With DFT-PBEsol, we obtain for Fe3Co10Pt [P3m1] (-1% biaxial strain in the (0001) plane) a unit-cell edge length a of 2.484 angstrom, a c of 28.50 angstrom, a theoretical density of 10.38 g/cm3, an avg. NN distance rNN of 2.444 angstrom, a minimum distance from Co to its nearest neighbors of 2.410 angstrom and a longest Co bond length in the first coordination shell of 2.670 angstrom. With DFT-HSE06, we obtain for monoclinic HfTi3O8 (hafnium titanium oxide) [C2/m] (uniaxial strain ∥ [001]: -1.5%) a computed min. direct gap of 3.425 eV. With DFT (LDA), we obtain for orthorhombic NaLi3H4 (sodium lithium hydride) [Pmmm] a computed min. direct gap of 3.158 eV. Calculations on trigonal W2Mo2Se3Te5 [P3m1] with DFT (LDA) (remark: doubtful: the gap is so narrow that the bands may be inverted) yield an effective mass of electrons of 0.68 m_e. With DFT-PBE, we obtain for Ge2ZrTiO6 [P4/mmm] (at 2 GPa) a unit-cell edge length a of 4.010 angstrom, a c of 7.935 angstrom, a theoretical density of 4.949 g/cm3, an avg. NN distance rNN of 2.108 angstrom, a minimum distance from Ge to its nearest neighbors of 2.704 angstrom and a longest Ge bond length in the first coordination shell of 2.942 angstrom. Calculations on rhombohedral MnFeOS [R3m] with WC yield a magnetic moment of 1.76 μ_B/atom. With PET-OMat-S (machine-learned potential), we obtain for monoclinic Pt2PdNiSi4 (platinum palladium nickel silicide) [Pm] a cell volume per atom of 14.5 Å3/atom. Calculations on orthorhombic HgMgSeTe [Pmm2] with DFT-PBEsol yield a lowest zone-center optical phonon frequency (negative if imaginary) of 27.52 cm^-1. Calculations on rhombohedral Ni-Cu compound NiCu3 [R-3m] with RPBE yield an electronic density of states near the Fermi level (within about 0.2 eV) of 0.530 states/eV per atom and a mean Fermi velocity ⟨vF⟩ of 5.331 10⁵ m/s. Calculations on orthorhombic InGaAlSb3 (indium gallium aluminum antimonide) [Imm2] (biaxial ε∥ = +1%, (100) plane) with B3LYP yield a computed min. direct gap of 1.045 eV. Calculations on a nanosheet of Hf2Pt2Se3S5 with DFT-PBEsol yield an effective mass of electrons of 0.65 m_e. With DFT-PBE, we obtain for fluorite-type CoSi2 [Fm-3m] (at 3 GPa) (remark: without LO-TO splitting) a top zone-centre optical mode of 345 cm^-1.